Formula; Case; Theory; Remark; Result
amorphous SiO2 with 1.4 free OH per nm²; ligand transfer O* + BF3 → O-BF2* + F*, which hands F to a top Si atom (originally bonded to 4 O), 1.45 nm² cell; transition-state theory on RPBE//r2SCAN+rVV10; "not checked against measurements; one patch of a glass that a learned potential made; the site is in a strained three-membered ring; the surface is metastable, as it has a lower form"; "log10 of the pseudo-first-order rate constant in s⁻¹ per free site, from the gas at 1 Torr and 150 °C -5.3; log10 of the pseudo-first-order rate constant in s⁻¹ per free site, from the gas at 1 Torr and 250 °C -4.1; log10 of the pseudo-first-order rate constant in s⁻¹ per free site, from the gas at 1 Torr and 350 °C -3.2"
Ge(111) with a full layer of Br, one on each top Ge atom; etch step (*Ge)3GeBr + HF(g) → (*Ge)3GeF + HBr(g) (HF replacing Br), 1.25 nm² surface cell; transition-state theory on ωB97M-V//r2SCAN+rVV10; "r2SCAN+rVV10 missed its lab check on barriers; a higher saddle may lie on the way"; "log10 of the pseudo-first-order rate constant in s⁻¹ per free site, from the gas at 1 Torr and 25 °C -20.7; log10 of the pseudo-first-order rate constant in s⁻¹ per free site, from the gas at 1 Torr and 250 °C -10.6; log10 of the pseudo-first-order rate constant in s⁻¹ per free site, from the gas at 1 Torr and 600 °C -5.2; log10 of the first-order rate constant in s⁻¹ for reaction of the adsorbed reactant at 25 °C -14.8; log10 of the first-order rate constant in s⁻¹ for reaction of the adsorbed reactant at 250 °C -3.8"
β-Si₃N₄(0001) terminated with 6.0 NH₂ and 6.0 NH groups per nm²; "reaction Ga-N-H* + SiH2I2 → Ga-N-SiH2I* + HI (next cycle's ligand exchange; following N-H* + GaMe3 → N-GaMe2* + CH4 and then N-GaMe2* + NH3 → N-GaMe(NH2)* + CH4 and then N-GaMe(NH2)* + NH3 → N-Ga(NH2)2* + CH4; the grafted Ga is bonded to one N and one NH2 of the surface), 1.50 nm² supercell"; transition-state theory on rev-vdW-DF2//r2SCAN+rVV10; "r2SCAN+rVV10 missed its lab check on barriers; a higher saddle may lie on the way"; "log_10 r for barrier crossing from the gas phase (r in s⁻¹ per unoccupied site, p = 1 Torr, T = 400 °C) 1.2; log10 of the first-order rate constant in s⁻¹ for barrier crossing from the adsorbed state at 100 °C -5.5; log10 of the first-order rate constant in s⁻¹ for barrier crossing from the adsorbed state at 200 °C -1.7; log10 of the first-order rate constant in s⁻¹ for barrier crossing from the adsorbed state at 300 °C 0.9; log10 of the first-order rate constant in s⁻¹ for barrier crossing from the adsorbed state at 400 °C 2.7"
otherwise H-passivated Si(001)-2×1 surface with non-rebonded SB steps; reaction Si3H8(g) → SiH(SiH3)2* + H* (dissociative adsorption) at two neighbouring atoms of a step's edge (bare Si and bare Si), 4.73 nm² surface cell; transition-state theory on HSE06-D3(BJ)//r2SCAN+rVV10; "r2SCAN+rVV10 missed its lab check on barriers; a spin crossing wasn't calculated; its electronic state is in doubt"; "lg(r/s⁻¹) per free surface site, gas → TS, 1 Torr, 400 °C 3.1; lg(r/s⁻¹) per free surface site, gas → TS, 1 Torr, 600 °C 2.9; lg(r/s⁻¹) per free surface site, gas → TS, 1 Torr, 800 °C 2.9; lg(r/s⁻¹) per free surface site, gas → TS, 1 Torr, 1000 °C 2.8; log₁₀ of the first-order rate constant for reaction from the adsorbed state, in s⁻¹, at 400 °C 9.5; log₁₀ of the first-order rate constant for reaction from the adsorbed state, in s⁻¹, at 600 °C 10.3"
clean InP(110); "reaction As(CH3)3(g) → As(CH3)2* + CH3* (dissociative adsorption; As(CH3)2 goes to the P atom and CH3 to the In atom) at two bonded surface atoms (bare In and bare P), 1.47 nm² cell"; transition-state theory on r2SCAN+rVV10; "this method missed its lab check on barriers; a higher saddle may lie on the way; a lower path may exist"; "log_10 r for barrier crossing from the gas phase (r in s⁻¹ per unoccupied site, p = 1 Torr, T = 400 °C) -9.4; log_10 r for barrier crossing from the gas phase (r in s⁻¹ per unoccupied site, p = 1 Torr, T = 550 °C) -7.3; log_10 r for barrier crossing from the gas phase (r in s⁻¹ per unoccupied site, p = 1 Torr, T = 700 °C) -5.8; log10 of the first-order rate constant in s⁻¹ for barrier crossing from the adsorbed state at 400 °C -5.8; log10 of the first-order rate constant in s⁻¹ for barrier crossing from the adsorbed state at 550 °C -2.4; log10 of the first-order rate constant in s⁻¹ for barrier crossing from the adsorbed state at 700 °C 0.1"